{"formula": "Pb5Se2Te3", "sg": "I4/mmm", "case": "(100) surface, 6.7 Å film", "xc": "PBEsol", "surface energy [J/m²]": 0.5}
{"formula": "BaAgSbSe3(010) surface", "sg": "P21/m", "case": "8.5 Å slab", "xc": "optB88-vdW", "remark": "doubtful: it includes the strain energy of another functional's geometry", "surface energy [J/m²]": 0.6}
{"formula": "CaPd4Ga2Al(10-10) surface", "sg": "R-3m", "case": "3.7 Å slab", "xc": "AM05", "remark": "doubtful: it includes the strain energy of another functional's geometry", "surface energy [J/m²]": 1.4}
{"formula": "Nb3MoRu", "sg": "Cmcm", "case": "(110) surface, 8.7 Å film", "xc": "r2SCAN+SOC", "remark": "doubtful: it includes the strain energy of another functional's geometry", "surface energy [J/m²]": 2.8}
{"formula": "CeGaO3", "sg": "Pnma", "case": "(001) surface, 5.4 Å film", "xc": "PBEsol+SOC", "surface energy [J/m²]": 1.1}
{"formula": "Si2CGe", "sg": "C2", "case": "(100) surface, 12.0 Å film", "xc": "MACE-MPA-0 (machine-learned potential)", "surface energy [J/m²]": 0.9}
{"formula": "ordered GaP0.5Sb0.5(010) surface", "sg": "Cm", "case": "10.2 Å slab", "xc": "HSE06", "surface energy [J/m²]": 0.6}
{"formula": "Hf2Pt2GaBi", "sg": "I-42d", "case": "(110) surface, 4.5 Å film", "xc": "PBEsol", "surface energy [J/m²]": 1.6}
{"formula": "LaRhGe", "sg": "I41md", "case": "(100) surface, 8.7 Å film", "xc": "r2SCAN", "surface energy [J/m²]": 1.2}
{"formula": "Ta2WMo", "sg": "P4/mmm", "case": "(110) surface, 6.8 Å film", "xc": "EAM (force field)", "surface energy [J/m²]": 2.2}
{"formula": "IrNiSn4(101) surface", "sg": "P4/mmm", "case": "7.2 Å slab", "xc": "HSE06", "remark": "doubtful: it includes the strain energy of another functional's geometry", "surface energy [J/m²]": 0.8}
{"formula": "rutile tin dioxide(101) surface", "sg": "P42/mnm", "case": "13.3 Å slab", "xc": "SevenNet-0+D3(BJ) (machine-learned potential)", "surface energy [J/m²]": 1.6}
{"formula": "Nb4Ir5Zn(110) surface", "sg": "P4/mmm", "case": "8.1 Å slab", "xc": "r2SCAN", "surface energy [J/m²]": 2.7}
{"formula": "In3Sn(100) surface", "sg": "I4/mmm", "case": "4.7 Å slab", "xc": "MACE-MPA-0 (machine-learned potential)", "surface energy [J/m²]": 0.4}
{"formula": "Ba2N (dibarium nitride)", "sg": "R-3m", "case": "(11-20) face, 5.9 Å slab", "xc": "PBEsol", "surface energy [J/m²]": 0.4}
{"formula": "Hg2Zn3Se3Te2(11-20) surface", "sg": "R3m", "case": "6.3 Å slab", "xc": "r2SCAN", "surface energy [J/m²]": 0.2}
{"formula": "BaGeP2(110) surface", "sg": "I-42d", "case": "10.2 Å slab", "xc": "PET-OMAD-S (machine-learned potential)", "surface energy [J/m²]": 0.5}
{"formula": "Cu5Ge", "sg": "C2/m", "case": "(100) surface, 3.8 Å film", "xc": "PBEsol", "surface energy [J/m²]": 1.8}
{"formula": "Cu3Au-type MgPt3(111) surface", "case": "11.3 Å slab", "xc": "r2SCAN", "surface energy [J/m²]": 1.6}
{"formula": "Mn4RhCo3(100) surface", "sg": "I4/mmm", "case": "4.0 Å slab", "xc": "HSE06", "remark": "doubtful: it includes the strain energy of another functional's geometry", "surface energy [J/m²]": 1.2}
{"formula": "Ga2GeS(110) surface", "sg": "I-42d", "case": "4.0 Å slab", "xc": "r2SCAN", "surface energy [J/m²]": 0.5}
{"formula": "CaTiF6 (calcium hexafluorotitanate)", "sg": "Fm-3m", "case": "(110) face, 11.6 Å slab", "xc": "SCAN", "remark": "doubtful: it includes the strain energy of another functional's geometry", "surface energy [J/m²]": 0.6}
{"formula": "Pd4Ag", "sg": "R-3m", "case": "(10-11) surface, 4.8 Å film", "xc": "PET-OMat-S (machine-learned potential)", "surface energy [J/m²]": 1.4}
{"formula": "Hf2TaMoSi2(100) surface", "sg": "Pmn21", "case": "5.3 Å slab", "xc": "HSE06", "remark": "doubtful: it includes the strain energy of another functional's geometry", "surface energy [J/m²]": 3.0}